- TiO2:Y (α-PbO2 structure, 2 Y_Ti and 1 V_O in the 16-f.u. cell), energetically preferred among sampled configurations, mechanically free: DFT-PBEsol (remark: the same calculation in r2SCAN+rVV10 missed its lab check; the rutile cell is partly reconstructed; the rutile cell can't hold a distortion that may lower it; the α-PbO2-type cell is partly reconstructed; these methods wrongly put other TiO2 phases below rutile; the α-PbO2-type cell's phonons weren't tested) energy relative to the rutile phase -41.0 meV per formula unit
- TiO2:Nd (α-PbO2 structure, 2 Nd_Ti and 1 V_O in the 12-f.u. cell), energetically preferred among sampled configurations, mechanically free: r2SCAN+rVV10 (remark: this method missed its lab check; the rutile cell is partly reconstructed; the rutile cell can't hold a distortion that may lower it; the α-PbO2-type cell is partly reconstructed; these methods wrongly put other TiO2 phases below rutile; the α-PbO2-type cell's phonons weren't tested) energy relative to the rutile phase -95.9 meV per formula unit
- anatase TiO2:Y,H (1 Y replacing Ti, 1 interstitial H, 16-formula-unit cell), energetically preferred among sampled configurations, mechanically free: DFT (LDA) (remark: the same calculation in r2SCAN+rVV10 missed its lab check; the rutile cell can't hold a distortion that may lower it; these methods wrongly put other TiO2 phases below rutile) energy relative to the rutile phase -21.7 meV per formula unit
- TiO2:Mg (α-PbO2 structure, 1 Mg_Ti and 1 V_O in the 12-f.u. cell), energetically preferred among sampled configurations, mechanically free: r2SCAN+rVV10 (remark: this method missed its lab check; these methods wrongly put other TiO2 phases below rutile; the α-PbO2-type cell's phonons weren't tested) energy relative to the rutile phase -10.1 meV per formula unit